Compound, Space group, Functional, Result
KAg2Be2F7, R32, r2SCAN, mean K Bader volume 19.8 Å^3; mean Ag Bader volume 17.5 Å^3; mean Be Bader volume 1.3 Å^3; mean F Bader volume 14.6 Å^3
Ca6Ge2ON, Fm-3m, r2SCAN, mean Ca Bader volume 14.3 Å^3; mean Ge Bader volume 46.9 Å^3; mean O Bader volume 15.9 Å^3; mean N Bader volume 18.2 Å^3